Calculated properties

Si impurity in WC (space group P-6m2) (rich limits set by the pure elements or spontaneous vacancies, ignoring other compounds) was studied in optB86b-vdW on r²SCAN geometries (remark: the same calculation in r2SCAN missed its lab check), where its W-rich equilibrium activation enthalpy of diffusion via V_W, with its most stable site as the zero of energy equals 10.53 eV, its equilibrium Ea for C-vacancy-assisted diffusion from the ground-state site, W-rich equals 5.31 eV, its equilibrium Ea for W-vacancy-assisted diffusion from the ground-state site, C-rich equals 9.06 eV and its C-rich equilibrium activation enthalpy of diffusion via V_C, with its most stable site as the zero of energy equals 5.80 eV. Within optB86b-vdW on r²SCAN geometries, Ti impurity in WSi2 (space group I4/mmm) (rich limits set by the pure elements or spontaneous vacancies, ignoring other compounds) (remark: the same calculation in r2SCAN missed its lab check; may not be converged with the cell's size; this route is in doubt) is found to have a W-rich equilibrium activation enthalpy of diffusion via V_W, with its most stable site as the zero of energy of 9.33 eV and an equilibrium Ea for W-vacancy-assisted diffusion from the ground-state site, Si-rich of 8.40 eV.